Simulation summary

Q: What does r²SCAN + dilute-defect thermodynamics give for WSi2 (I4/mmm, No. 139) (0.2 at.% excess Si) (remark: this method missed its lab check on diffusion in compounds; uses lower magnetic states in which it wasn't relaxed; may not be converged with the cell's size)?
A: The effective activation energy at 300 °C of diffusion by the W antisite-vacancy pair, formation plus migration (in the basal plane) is 10.67 eV.